DFT results

## LaOH in F-43m, neutral interstitial Li, 24 atoms/cell
r²SCAN+rVV10 results
maximum spin magnetic moment on a single atom: 0.084 μ_B

## Li2MoOF5 in Cm
r²SCAN+D3(BJ)-ATM results
maximum spin magnetic moment on a single atom: 0.537 μ_B